Computed values

compound  space group  system  method  result
K2PbBr4  C2/m  -  r2SCAN+rVV10  calculated minimum direct band gap 3.382 eV
Li2NaTa3O9  P-3m1  -  MACE-MPA-0 (machine-learned potential)  heat of formation -2.8 eV atom⁻¹
LiVTe2  P-3m1  -  SevenNet-l3i5 (machine-learned potential)  B0 33 GPa
Ta3Ag  Cmmm  at 8 GPa  HSE12s  B0 203 GPa
Mg2TiCd  P4/mmm  -  PBEsol  minimum optical phonon frequency ω_min at the Γ point (imaginary modes negative) 142.8 cm^-1
ZrMnIr  Imma  +1.5% biaxial strain in the (001) plane  PBEsol  V/N 16 A^3/atom
CoCuAl3  I4mm  -  PBEsol  density of states within about 0.2 eV of the Fermi energy 0.407 states/eV per atom
TeP2  P-3m1  at 1 GPa  optB88-vdW  density of states within about 0.2 eV of the Fermi energy 0.172 states/eV per atom